First-principles data

CaAu3Si in No. 107
functional: GGA-PBEsol
lowest zone-centre optic mode frequency (negative when imaginary): 53.30 cm⁻¹
phonon-limited basal-plane resistivity at 300 K: 21.32 micro-ohm cm
ρph(300 K) along c: 19.99 micro-ohm cm
electron-phonon coupling constant λ: 0.581
electron mean free path at 300 K: 6.343 nm

Ni5Al3 in No. 65, +3% (010) biaxial strain, out-of-plane dimension fixed
functional: GGA-PBEsol
lowest zone-centre optic mode frequency (negative when imaginary): 112.2 cm⁻¹

CaFe2Si2 in No. 139, uniaxial strain ε = +1% along [100]
functional: r²SCAN
lowest zone-centre optic mode frequency (negative when imaginary): 163.3 cm⁻¹

BaMgCu in No. 129
functional: GGA-PBEsol
lowest zone-centre optic mode frequency (negative when imaginary): 49.06 cm⁻¹
phonon-limited basal-plane resistivity at 300 K: 21.99 micro-ohm cm
electron-phonon coupling constant λ: 0.439
electron mean free path at 300 K: 5.977 nm

CsNbO3 in R3m, on the lattice of TlNbO3
functional: r²SCAN
lowest zone-centre optic mode frequency (negative when imaginary): 176.8 cm⁻¹

YPd2Al in No. 194, pressurized to 12 GPa
functional: HSE
lowest zone-centre optic mode frequency (negative when imaginary): 85.21 cm⁻¹

Ga7AlSb8 in No. 160
functional: r²SCAN
lowest zone-centre optic mode frequency (negative when imaginary): 24.79 cm⁻¹
lattice thermal conductivity at 300 K, averaged over x, y and z: 31.72 W m⁻¹ K⁻¹
phonon thermal conductivity κph in the plane normal to c at 300 K: 34.14 W m⁻¹ K⁻¹
c-axis lattice thermal conductivity at 300 K: 26.87 W m⁻¹ K⁻¹
average κL at 300 K (isotopically pure): 32.42 W m⁻¹ K⁻¹

BaAs in No. 187
functional: PET-OMAD-S (machine-learned potential)
lowest zone-centre optic mode frequency (negative when imaginary): 82.63 cm⁻¹

TaPt2SSe5 in No. 156, +1.6% biaxial strain parallel to (0001)
functional: rVV10
lowest zone-centre optic mode frequency (negative when imaginary): 22.08 cm⁻¹

In4AlSb5 in Imm2
functional: GGA-PBEsol
lowest zone-centre optic mode frequency (negative when imaginary): 35.05 cm⁻¹
lattice thermal conductivity at 300 K, averaged over x, y and z: 8.498 W m⁻¹ K⁻¹
average κL at 300 K (isotopically pure): 8.533 W m⁻¹ K⁻¹

TiNb2Mn3 in No. 123, uniaxial strain ε = -0.5% along [100]
functional: GGA-PBEsol
lowest zone-centre optic mode frequency (negative when imaginary): 98.95 cm⁻¹

Y2AsN in No. 123, pressurized to 10 GPa
functional: r²SCAN
lowest zone-centre optic mode frequency (negative when imaginary): -157.2 cm⁻¹